We ran r²SCAN on the (100) surface of BiGaO3 (Pcca) (ending in half a plane of O over O and BiGa) and found that its directionally averaged tensile surface stress is 0.2 N/m.